Within DFT (PBE), zinc-blende InP (F-43m) is found to have a calculated bandgap of 0.44 eV. When InP (F-43m) is measured, the band gap is 1.34 eV (zinc blende, 300 K).
K₂B₄O₇ (P-1) was studied in PBE0, where its calculated bandgap equals 7.29 eV.